At the HSE06 hybrid DFT level, the YFeO$_{3}$ orthoferrite (001) surface (10.3 Å thick film) (remark: doubtful: it includes the strain energy of another functional's geometry) shows an E$_{surf}$ of 0.7 J/m2.
At the HSE06 hybrid DFT level, the Li$_{3}$LaAs$_{2}$ (10$\bar{1}$0) surface [P$\bar{3}$m1, #164] (7.5 Å thick film) shows an E$_{surf}$ of 1.1 J/m2.
According to DFT-LDA, the (010) surface of MgBe2Se3 [Cc] (11.5 Å film) (remark: doubtful: it includes the strain energy of another functional's geometry) has an E$_{surf}$ of 0.7 J/m2.
At the PET-OMat-S (machine-learned potential) level, the TiMnSb (100) surface [P4/nmm, #129] (8.1 Å thick film) shows an E$_{surf}$ of 1.4 J/m2.